Computed values

## Ra₂SrPo₃ (space group P3̄m1)
PBEsol results
lowest optical phonon frequency at Γ (imaginary shown as negative): 41.57 1/cm